| Formula | Case | Theory | Remark | Result |
|---|---|---|---|---|
| CF2 adsorbed on α-cristobalite SiO2(101) with 4.9 NH2 per nm² | coverage 0.61 per nm², intact | rev-vdW-DF2//r²SCAN+rVV10 | not checked against measurements; the surface is metastable, as it has a lower form; at best metastable, as a reacted form is lower in r2SCAN+rVV10 | adsorption energy (negative if bound) -0.57 eV |
| N2H4 on CH2CHCHCH2-precovered Ru(0001) (2.0 CH2CHCHCH2/nm²) | simulation cell of 1.02 nm² in the surface plane | RPBE//rev-vdW-DF2 | the same calculation in rev-vdW-DF2 missed its lab check on clean surfaces | adsorption energy (negative if bound) -0.19 eV; change in adsorption energy from the clean surface (positive if weaker) 0.60 eV |
| Rh(EtCp)(chd) adsorbed on Rh(211) precovered with 7.3 CO per nm² | 1.78 nm² cell, chd: 1,3-cyclohexadiene | RPBE//rev-vdW-DF2 | the same calculation in rev-vdW-DF2 missed its lab check on clean surfaces | adsorption energy (negative if bound) 0.96 eV |
| PH3 adsorbed on bare tetragonal W2N(001), of the β-Mo2N type | coverage 0.68 per nm², intact | r²SCAN+rVV10 | this method missed its lab check; the surface is metastable, as it has a lower form; at best metastable, as a reacted form is lower in r2SCAN+rVV10 | adsorption energy (negative if bound) -1.58 eV |